Calculated properties

Sc2Se2Te, two-dimensional crystal, +3.6% biaxial strain in its plane; r2SCAN meta-GGA; frequency of the lowest Γ-point optical mode (negative values denote imaginary frequencies) 55.77 cm^-1
BP [P63/mmc]; optB88-vdW; frequency of the lowest Γ-point optical mode (negative values denote imaginary frequencies) -42.17 cm^-1
NaTa3O8 [Pmmn]; DFT (PBEsol); frequency of the lowest Γ-point optical mode (negative values denote imaginary frequencies) 51.68 cm^-1; mean high-frequency relative permittivity 3.901
ThGa2 [I4_1/amd, #141]; DFT (PBEsol); frequency of the lowest Γ-point optical mode (negative values denote imaginary frequencies) 55.29 cm^-1
ordered Hf0.5Zr0.5Se2 [P-4m2, #115]; r²SCAN+D3(BJ)+SOC (remark: doubtful); frequency of the lowest Γ-point optical mode (negative values denote imaginary frequencies) -49.74 cm^-1
Al6P2As3Sb [Cm, #8], +0.8% uniaxial strain along [001]; DFT (PBE); frequency of the lowest Γ-point optical mode (negative values denote imaginary frequencies) 74.81 cm^-1
purple plague (AuAl2) [Fm-3m], +1.6% uniaxial strain along [001], other dimensions held; DFT (PBE); frequency of the lowest Γ-point optical mode (negative values denote imaginary frequencies) 210.8 cm^-1
hcp Au [P63/mmc]; DFT (PBE); frequency of the lowest Γ-point optical mode (negative values denote imaginary frequencies) 34.46 cm^-1
MoSTe, two-dimensional crystal, -2% biaxial strain in its plane; DFT (PBE); frequency of the lowest Γ-point optical mode (negative values denote imaginary frequencies) 157.3 cm^-1
delafossite AgInO2 [R-3m, #166]; vdW-DF-cx; frequency of the lowest Γ-point optical mode (negative values denote imaginary frequencies) 77.01 cm^-1
KYS2 [R-3m, #166], +3% biaxial strain in the (0001) plane; DFT (PBE); frequency of the lowest Γ-point optical mode (negative values denote imaginary frequencies) 94.72 cm^-1; mean high-frequency relative permittivity 4.712; direction-averaged n(0) 2.171; birefringence (n_e − n_o) -0.302
SbRuFe2O6 [R3, #146]; SevenNet-l3i5 (machine-learned potential); frequency of the lowest Γ-point optical mode (negative values denote imaginary frequencies) 130.8 cm^-1
CaPbF4 [P4/nmm, #129]; SevenNet-0+D3(BJ) (machine-learned potential); frequency of the lowest Γ-point optical mode (negative values denote imaginary frequencies) -104.1 cm^-1
NbWMo2S8 [Pmm2, #25]; GFN1-xTB (tight binding); frequency of the lowest Γ-point optical mode (negative values denote imaginary frequencies) 19.22 cm^-1
SnBi2Sb2Te7 [P-3m1, #164]; PET-OMat-S+D3(BJ) (machine-learned potential); frequency of the lowest Γ-point optical mode (negative values denote imaginary frequencies) 18.43 cm^-1
Sb7GaP4As4 [Pmm2, #25]; PET-OMAD-S (machine-learned potential); frequency of the lowest Γ-point optical mode (negative values denote imaginary frequencies) 24.14 cm^-1
ordered GaP0.5Sb0.5 [P-4m2, #115], +3% biaxial strain in the (001) plane; PET-OMAD-S (machine-learned potential); frequency of the lowest Γ-point optical mode (negative values denote imaginary frequencies) 73.80 cm^-1
ordered Cd0.5Zn0.5S0.75Te0.25 [P3m1, #156]; PBE+D3; frequency of the lowest Γ-point optical mode (negative values denote imaginary frequencies) 20.26 cm^-1
ScTaPd6 [P4/mmm, #123]; PET-OMat-S (machine-learned potential); frequency of the lowest Γ-point optical mode (negative values denote imaginary frequencies) 99.46 cm^-1
ordered YSc0.5In0.5N2 [I-4m2, #119], +3% biaxial strain in the (001) plane; DFT (PBE); frequency of the lowest Γ-point optical mode (negative values denote imaginary frequencies) -145.1 cm^-1
ordered Ta0.5Nb0.5P [P-6m2, #187]; PET-MAD-S 1.6 (machine-learned potential); frequency of the lowest Γ-point optical mode (negative values denote imaginary frequencies) 172.1 cm^-1
ordered Hf1.5Zr1.5N2 [C2/m, #12]; PET-OMAD-S (machine-learned potential); frequency of the lowest Γ-point optical mode (negative values denote imaginary frequencies) 93.78 cm^-1
willemite-II Si3N4 [I-43d, #220], at 10 GPa; DFT (PBE); frequency of the lowest Γ-point optical mode (negative values denote imaginary frequencies) 274.7 cm^-1; mean high-frequency relative permittivity 4.626; vs expt.: Si3N4 (amorphous) at ambient pressure: electronic permittivity 3.8
Cd2Zn2S3Se [P3m1]; PET-OMat-S (machine-learned potential); frequency of the lowest Γ-point optical mode (negative values denote imaginary frequencies) 37.51 cm^-1
InS, two-dimensional crystal, on the lattice of InSe; PET-MAD-S 1.6 (machine-learned potential); frequency of the lowest Γ-point optical mode (negative values denote imaginary frequencies) 38.04 cm^-1
rock-salt BaTe [Fm-3m], +2.4% uniaxial strain along [001]; DFT (PBEsol); frequency of the lowest Γ-point optical mode (negative values denote imaginary frequencies) 77.16 cm^-1; mean high-frequency relative permittivity 6.221; direction-averaged n(0) 2.494; vs expt.: unstrained BaTe (Fm-3m): refractive index 2.44 (at 589 nm); unstrained BaTe (rock-salt, Fm-3m): electronic permittivity 5.66
SnGe2Si3N8 [Pm], at 5 GPa; DFT (PBEsol); frequency of the lowest Γ-point optical mode (negative values denote imaginary frequencies) 77.71 cm^-1; mean high-frequency relative permittivity 5.014; direction-averaged n(0) 2.239
BaSrCdAs2 [P3m1, #156]; DFT (PBEsol); frequency of the lowest Γ-point optical mode (negative values denote imaginary frequencies) 53.38 cm^-1
Mg5Zn2Se7 [Immm, #71]; SevenNet-l3i5 (machine-learned potential); frequency of the lowest Γ-point optical mode (negative values denote imaginary frequencies) -66.56 cm^-1
WAl [Cmmm, #65]; PET-OMAD-S (machine-learned potential); frequency of the lowest Γ-point optical mode (negative values denote imaginary frequencies) 51.48 cm^-1
ZnSO4 [F-43m, #216], at 1.5 GPa; DFT (PBEsol); frequency of the lowest Γ-point optical mode (negative values denote imaginary frequencies) -138.8 cm^-1
ScTaO4 [Pnc2, #30], +1.6% uniaxial strain along [001]; MACE-MPA-0 (machine-learned potential); frequency of the lowest Γ-point optical mode (negative values denote imaginary frequencies) 122.0 cm^-1